First-principles data

PBE+D3 predicts that trigonal Te (space group P3121) (+3% uniaxial strain along [1-100], other dimensions held) has a softest optical mode frequency at q = 0 (negative if unstable) of 72.13 cm^-1.

PET-MAD-S 1.6+D3(BJ) (machine-learned potential) predicts that rhombohedral Sb₂SSeTe (space group R3m, No. 160) has a softest optical mode frequency at q = 0 (negative if unstable) of 43.43 cm^-1.

MACE-MPA-0 (machine-learned potential) gives B$_2$Te$_5$ (space group #87) a softest optical mode frequency at q = 0 (negative if unstable) of 18.00 cm^-1.

PBE+D3(BJ) predicts that WMoS4 (space group P-6m2) (+1% uniaxial strain along [11-20]) has a softest optical mode frequency at q = 0 (negative if unstable) of 33.05 cm^-1.

Stillinger-Weber (force field) gives ordered CdS$_{0.25}$Se$_{0.5}$Te$_{0.25}$ (space group #156) a softest optical mode frequency at q = 0 (negative if unstable) of 46.08 cm^-1.

GGA-PBE gives cubic perovskite LaAlO$_3$ a softest optical mode frequency at q = 0 (negative if unstable) of 153.7 cm^-1.

r²SCAN gives InGaAl2Sb4 (space group Pmm2) a softest optical mode frequency at q = 0 (negative if unstable) of 47.00 cm^-1.

MACE-MPA-0 (machine-learned potential) gives PbTiN$_2$ (space group #166) a softest optical mode frequency at q = 0 (negative if unstable) of -215.6 cm^-1.

GGA-PBE gives WMo (space group Cmmm) (-1% biaxial strain in the (100) plane) a softest optical mode frequency at q = 0 (negative if unstable) of 141.7 cm^-1.

GGA-PBEsol predicts that a nanosheet of HfSSe (uniaxially strained by +3.2% along a shortest lattice vector) has a softest optical mode frequency at q = 0 (negative if unstable) of 102.4 cm^-1.

MACE-MPA-0 (machine-learned potential) predicts that W$_2$TeO$_9$ (space group #65) has a softest optical mode frequency at q = 0 (negative if unstable) of -28.98 cm^-1.

r²SCAN predicts that cubic HfO2 (space group Fm-3m) has a softest optical mode frequency at q = 0 (negative if unstable) of 238.2 cm^-1, a mean clamped-ion dielectric constant of 4.912, a long-wavelength index of refraction (isotropic average) of 2.216 and a birefringence (n$_e$ − n$_o$) of 0.000. When HfO2 (phase not stated) is measured, the electronic permittivity is 4 (from refractive index squared) and the refractive index is 1.95 (infrared).

MACE-MPA-0 (machine-learned potential) gives ordered Si$_{0.25}$Ge$_{0.75}$ (space group #187) (+1% [1-100] uniaxial strain) a softest optical mode frequency at q = 0 (negative if unstable) of 59.53 cm^-1.

SevenNet-l3i5 (machine-learned potential) gives Ba2PbSnO6 (space group P4/mmm) a softest optical mode frequency at q = 0 (negative if unstable) of 70.47 cm^-1.

PET-OMat-S (machine-learned potential) predicts that Zr$_5$C$_3$Si$_2$ (space group #166) has a softest optical mode frequency at q = 0 (negative if unstable) of 68.00 cm^-1.

GGA-PBEsol predicts that Ba$_2$NbTiO$_6$ (space group #123) (+4.5% shear deformation between [100] and [001]) has a softest optical mode frequency at q = 0 (negative if unstable) of 92.17 cm^-1.

SevenNet-l3i5 (machine-learned potential) gives ordered Cd$_{0.5}$Hg$_{0.5}$S$_{0.5}$Te$_{0.5}$ (space group #156) (ε$_{biax}$ = -1% in the (0001) plane) a softest optical mode frequency at q = 0 (negative if unstable) of 24.79 cm^-1.

SevenNet-0 (machine-learned potential) gives Sr2ZrRuO6 (space group I4/m) a softest optical mode frequency at q = 0 (negative if unstable) of -65.01 cm^-1.

PET-OMat-S (machine-learned potential) predicts that ordered AlSb$_{0.6}$As$_{0.4}$ (space group #119) has a softest optical mode frequency at q = 0 (negative if unstable) of 55.18 cm^-1.

PBE+D3 gives wurtzite AlP (space group P63mc) (at 1 GPa) a softest optical mode frequency at q = 0 (negative if unstable) of 99.66 cm^-1 and a mean clamped-ion dielectric constant of 8.149. In the lab, AlP (zinc-blende, F-43m) at ambient pressure shows an electronic permittivity of 7.5.

GGA-PBE gives zinc blende ZnTe (ε$_{biax}$ = +1% in the (111) plane) a softest optical mode frequency at q = 0 (negative if unstable) of 162.5 cm^-1.

r²SCAN predicts that ordered Cd$_{0.5}$Zn$_{0.5}$S$_{0.5}$Se$_{0.5}$ (space group #160) has a softest optical mode frequency at q = 0 (negative if unstable) of 46.88 cm^-1.

PBE+D3(BJ) predicts that Hf$_2$ZrSSe$_5$ (space group #156) (ε$_{biax}$ = -0.8% in the (0001) plane) has a softest optical mode frequency at q = 0 (negative if unstable) of 20.56 cm^-1.

MACE-MPA-0 (machine-learned potential) gives ordered WGe$_{0.5}$Si$_{0.5}$O$_4$ (space group #156) a softest optical mode frequency at q = 0 (negative if unstable) of -76.76 cm^-1.